First-principles data

Ru(0001)-(2×2) with 0.25 ML of O in hcp sites, Si atom (bonded to 2 Cl, and to O and Ru of the surface) of intact adsorbed SiCl2, coverage 0.99 per nm² by PBEsol ΔSCF on r²SCAN+rVV10 geometries (remark: not checked against measurements; a bond of the surface opens) -> XPS chemical shift of Si 2p3/2 vs. Si bonded to 2 Cl in SiCl$_{2}$(g) (adsorbate-free surface work function added) -3.12 eV